Calculated properties

| Formula | Symmetry | Method | Formation energy [eV per atom] |
|---|---|---|---|
| Mg2ZrO4 | Pbam | GGA-PBEsol | -2.98 |